First-principles data

r2SCAN+rVV10 predicts that the (101) face of monoclinic HgMg2Se3 (space group Cc) has an E_surf of 0.52 J m⁻².

r2SCAN meta-GGA predicts that the (112) face of tetragonal AgCd7Mg8Te16 (space group P-4) has an E_surf of 0.32 J m⁻².

r2SCAN meta-GGA predicts that the (110) face of orthorhombic AlInO5Sr2 (space group Ima2) (remark: may be polar) has an E_surf of 1.41 J m⁻².

r2SCAN meta-GGA gives the (103) face of monoclinic Nb3Ta2Te4 (space group C2/m) an E_surf of 0.42 J m⁻².